Simulation summary

formula & space group & case & method & remark & result \\
\hline
Fe_In near the a-HfO$_2$/a-In$_3$GaZn$_2$O$_8$ interface & - & 0.7 Å into the amorphous In3GaZn2O8 from interface 2, at a site bonded to 6 O, Fermi level at the VBM of amorphous In3GaZn2O8, against bcc Fe and tetragonal In & r2SCAN meta-GGA & one site in one model; not checked against measurements & defect formation energy in charge state 0 0.99 eV; defect formation energy in charge state -1 3.13 eV \\
H adatom on Rh(211) precovered with 5.6 O atoms per nm² & - & surface cell area 1.07 nm² & rev-vdW-DF2 & this method missed its lab check on clean surfaces; the search may have missed a lower arrangement of the layer & formation energy relative to H$_2$(g) -0.44 eV; adsorption energy relative to that on the clean surface (positive = destabilized) 0.13 eV \\
Hf_Ga near the a-HfO$_2$/a-InGaZnO$_4$ interface & - & 3.3 Å into the amorphous InGaZnO4 from interface 1, at a site bonded to 4 O, Fermi level at the VBM of amorphous InGaZnO4, against hcp Hf and α-Ga & r2SCAN meta-GGA & one site in one model; not converged with the cell's size; not checked against measurements & defect formation energy in charge state +1 -5.99 eV \\
Zn on Al's site near the interface of amorphous Al2O3 on amorphous InGaZnO4 & - & 0.4 Å into the amorphous Al2O3 from interface 2, at a site bonded to 4 O, Fermi level at the VBM of amorphous InGaZnO4, against hcp Zn and fcc Al & r2SCAN meta-GGA & one site in one model; not checked against measurements & defect formation energy in charge state -1 6.40 eV \\
Hf_Si in the vicinity of the SiO$_2$/Si$_3$N$_4$ heterointerface & - & 1.3 Å into the amorphous SiO2 from interface 2, at a site bonded to 1 N + 3 O, Fermi level at the VBM of amorphous Si3N4, against hcp Hf and Si & HISS & one site in one model; a hybrid's energy for a metal is a doubtful reference; not checked against measurements & defect formation energy in charge state 0 -1.14 eV \\
SiH2Cl adsorbed on Ru/Si-terminated CsCl-type RuSi(110) precovered with 16.5 Ru per nm² & - & 0.97 nm² cell & rev-vdW-DF2 & this method missed its lab check on clean surfaces; the program warned about an electronic state; an adsorbed state may be short-lived & formation energy E$_f$ with respect to gaseous SiH$_4$, HCl and H$_2$ -2.61 eV; adsorption energy relative to that on the clean surface (positive = destabilized) -0.38 eV \\
CH2CHCH2 adsorbed on Ir(211) precovered with 7.3 CO per nm² & - & 1.09 nm² cell & RPBE//rev-vdW-DF2 & the same calculation in rev-vdW-DF2 missed its lab check on clean surfaces; the layer rearranges into a higher form than its reference, and a lower one may exist; the layer has a lower arrangement that the search missed & E$_f$ (vs. CH$_4$(g), H$_2$(g)) 3.25 eV; adsorption energy relative to that on the clean surface (positive = destabilized) 1.38 eV \\
Pd2Si & P-62m & neutral Pd vacancy & RPBE on r2SCAN geometries & not checked against measurements & E$_f$ (bulk Pd reference) 1.44 eV \\
interstitial O near the Al$_2$SiO$_5$/GaN(0001) interface & - & 1.3 Å into the amorphous Al2SiO5 from interface 2, the N face, (000-1), of GaN against Al2SiO5, bonded to 2 Al + 1 Si at charge +2, bonded to 3 Al at charge -2, Fermi level at the VBM of GaN, against O2 molecules & r2SCAN meta-GGA & one site in one model; the defect moves or rebonds away from this site; not checked against measurements & defect formation energy in charge state +1 -0.07 eV; defect formation energy in charge state 0 -0.31 eV \\
C on Si's site near the interface of nitrided SiO2 on the polar faces of 4H-SiC & - & 1.9 Å into the amorphous SiO2 from interface 2, the C face, (000-1), of 4H-SiC against nitrided SiO2, at a site bonded to 4 O, Fermi level at the VBM of 4H-SiC, against graphite and Si & HSE06 hybrid DFT & one site in one model; includes a wider rearrangement of the stack; its rebonding leaves an atom further out short of a bond; involves a charge that breaks a bond of the interface's own; not converged with the cell's size; not checked against measurements & defect formation energy in charge state -1 8.18 eV; defect formation energy in charge state -2 10.40 eV \\
interstitial O near the interface of HfO2/SiO2 on Si(001) & - & 0.1 Å into the amorphous SiO2 from interface 2, the first interface of SiO2 with HfO2, bonded to 1 Hf + 1 O + 1 Si at charge 0, bonded to 1 Hf + 1 Si at charge -2, Fermi level at the VBM of Si, against O2 molecules & HSE06 hybrid DFT & one site in one model; its depth differs with its charge; not checked against measurements & defect formation energy in charge state -1 0.63 eV \\
V_O in a-In-Sb-O (In:Sb = 5:1) & - & averaged over sites, Fermi level at E$_C$, chemical potential from ½O$_2$ & HSE06 hybrid DFT & a learned potential made the glass; not checked against measurements; some of its traps are shallow in r2SCAN, and may ionise in a larger cell; at some sites another trap is over 1 eV lower & formation energy in charge state 0 3.05 eV \\
CHCHNCH adsorbed on the (100) facet of NiAl with Al as the terminating layer & - & - & optB88-vdW//rev-vdW-DF2 & the same calculation in rev-vdW-DF2 missed its lab check & formation energy E$_f$ with respect to gaseous CH$_4$, NH$_3$ and H$_2$ 2.58 eV \\
Si-terminated HfSi(210) slab with SiCl$_2$OCH$_3$ adsorbed (bulk axes b < c < a) & - & - & rev-vdW-DF2 & this method missed its lab check & formation energy, gas references CH$_4$, H$_2$O, SiH$_4$, HCl and H$_2$ -3.35 eV \\
interstitial H near the interface of pseudomorphic In0.5Ga0.5P on GaAs(001) & - & 4.2 Å into the GaAs from interface 1, bonded to 1 As + 1 Ga at charge +1, bonded to 1 Ga at charge -1, Fermi level at the VBM of GaAs, against H2 molecules & r2SCAN meta-GGA & one site in one model; not checked against measurements & defect formation energy in charge state +1 0.98 eV; defect formation energy in charge state 0 1.91 eV; defect formation energy in charge state -1 2.18 eV \\
Si_Al near the a-Al$_2$O$_3$/a-SiO$_2$ interface & - & 4.9 Å into the amorphous Al2O3 from interface 2, at a site bonded to 5 O, Fermi level at the VBM of amorphous Al2O3, against Si and fcc Al & HISS & one site in one model; includes a wider rearrangement of the stack; a hybrid's energy for a metal is a doubtful reference; not checked against measurements & defect formation energy in charge state +1 -2.15 eV; defect formation energy in charge state 0 3.81 eV \\